Computed values

formula & symmetry & system & functional & remark & result & measured \\
\hline
Mn3Ge & Pm-3m & +3% shear strain between [001] and [110] & mBEEF & - & net magnetic moment μ 1.8 Bohr magnetons per atom & unstrained Mn3Ge (D0_22, I4/mmm): saturation moment per atom = 0.23 μB (298 K, composition Mn3.4Ge) \\
rhombohedral CuCrTe2 (copper chromium telluride) & R-3m, #166 & - & HSE06 & - & mean atomic volume 28 Å³/atom & - \\
orthorhombic intermetallic BaCa2Sn & Cmcm, #63 & - & BEEF-vdW & doubtful: it includes the strain energy of another functional's geometry & E_form -0.4 eV/atom & - \\
tetragonal K5AgO2Se & P4/mmm, #123 & - & r²SCAN+rVV10 & - & calculated Eg 1.7 eV & - \\
cubic intermetallic MoCr4In & F-43m, #216 & constrained to the MoCr4Al lattice & HSE06 & - & mean density of states in a window of roughly ±0.2 eV centred on EF 0.400 states/eV per atom; modulus of rigidity (Hill average) 123.0 GPa; Young's modulus (Voigt–Reuss–Hill average) 325.8 GPa; C11 442.9 GPa; C12 242.2 GPa; C44 140.9 GPa & - \\
GeAs2S2Te2 & Pmm2 & on the lattice of GeSb2S2Te2 & r2SCAN & - & mean NN distance 2.433 angstrom; average first-shell bond length around the As site 2.914 angstrom & - \\
triclinic C20H16Br2 & P-1, #2 & +1.6% (001) biaxial strain & LDA & - & calculated Eg 3.2 eV & - \\
Ti3Mn2Pd & P4/mmm & - & HSE06 & - & calculated Eg 0.0 eV & - \\